{"formula": "TiZrPb2O6", "sg": "I4mm", "case": "(001) in-plane biaxial strain of -2%", "xc": "DFT (PBEsol)", "volume [Å³ per atom]": 13.3}
{"formula": "NiPd2PtSi4", "sg": "Pm", "case": "(001) in-plane biaxial strain of -1.5%", "xc": "MACE-MPA-0 (machine-learned potential)", "volume [Å³ per atom]": 14.0}
{"formula": "RuWC2", "sg": "P3m1", "xc": "PET-MAD-S 1.6 (machine-learned potential)", "elastic constant C44 [GPa]": 2.24, "Poisson's ratio (Hill average)": 0.469}
{"formula": "MnNaO2", "sg": "C2/m", "case": "lattice fixed to that of NaNiO2", "xc": "PET-OMat-S (machine-learned potential)", "bulk modulus [GPa]": 143}